{"compound": "amorphous Si3N4 with surface densities of 4.3 NH2 and 4.3 NH per nm²", "system": "tricarbonyl(cycloheptatriene)molybdenum adsorbed, 1.16 nm² slab cell, gas phase at 10 Pa", "method": "transition-state theory on optB88-vdW//r2SCAN+rVV10", "remark": "not checked against measurements; one patch of a glass that a learned potential made; the slab has a lower form", "log10 θeq of the intact molecule at 250 °C, neglecting reactions": -5.1}
{"compound": "gas-phase reaction SiBr3N(CH3)2 → CH3NCH2 + SiHBr3", "method": "optB88-vdW//PBE0-D3(BJ)", "remark": "the same calculation in ωB97M-V missed its lab check on main-group barriers", "transition-state enthalpy relative to reactants at 298 K, one step [kJ/mol]": 273.2}
{"compound": "m-HfO2", "system": "Hf-site Be (Be_{Hf}), optimal growth conditions for doping, Be at -4.85 eV and Hf at -9.21 eV on a chemical-potential scale where the pure elements are 0", "method": "r2SCAN with HSE06 band edges + a polaron self-interaction correction", "remark": "not checked against measurements", "E_f(q = -1, EF = E_VBM) [eV]": 5.69}
{"compound": "H2 on Rh(111) with 7.0 preadsorbed Cl atoms per nm²", "system": "simulation cell of 1.01 nm² in the surface plane", "method": "rev-vdW-DF2", "net Bader charge of the adsorbate [e]": 0.00, "adsorption-induced work function change [eV]": 0.09, "highest harmonic vibrational frequency of the adsorbate [1/cm]": 4285}
{"compound": "body-centered cubic Mo", "system": "Li substitutional (Li_{Mo})", "method": "RPBE", "remark": "the same calculation in PBEsol missed its lab check", "principal value of the isotropic elastic dipole tensor, P (positive = expansive) [eV]": -4.1}
{"compound": "CH3C(CH2)CH3 surface species on an Al3Ti(110) slab with aluminum termination", "method": "optB88-vdW//rev-vdW-DF2", "remark": "the same calculation in rev-vdW-DF2 missed its lab check on binding energies", "ΔG_ads (harmonic approximation, 200 °C, 10 Pa) [eV]": 0.58, "ΔG_ads (harmonic approximation, 300 °C, 10 Pa) [eV]": 0.81, "ΔG_ads (harmonic approximation, 400 °C, 10 Pa) [eV]": 1.04}
{"compound": "the gas-phase reaction Ga(OtBu)3 + H2S → Ga(OtBu)2(SH) + tBuOH", "method": "r2SCAN-D4//PBE0-D3(BJ)", "remark": "not checked against measurements", "ΔH(298 K) of reaction [kJ/mol]": -25.9}
{"compound": "ordinary bond between two Si atoms near the SiO2/Si(001) boundary in model 3", "system": "d = 1.6 Å into Si from interface 1, site coordinated by 1 O and 3 Si atoms", "method": "HSE06", "remark": "one site in one model; one charge is only metastable; this method missed its lab check; includes rebonding", "vertical CTL (+1 → 0) referenced to the Si VBM [eV]": 0.65, "reorganization energy in the final charge state, q = +1 → 0 [eV]": 1.65, "configuration-coordinate difference ΔQ between the +1 and 0 charge states [amu^½ Å]": 10.4}